Computed values

formula, space group, method, result
Rh4Sb, I4/m, r²SCAN, average volume of rhodium atoms by Bader partitioning 14.7 Å³; average volume of antimony atoms by Bader partitioning 15.4 Å³
Ca3MgIn12, P4/mmm, r²SCAN, enthalpy of formation -0.33 eV per atom